DFT results

According to DFT-PBEsol, K_In in indium phosphide (InP) (relaxed off-site K configuration, -2 charge state) has an on-site force constant of K along the softest direction of 2.5 eV/Å², an intermediate principal value of the onsite force-constant tensor Φii of the potassium atom of 2.5 eV/Å² and a maximum principal value of the onsite force-constant tensor Φii of the potassium atom of 5.7 eV/Å².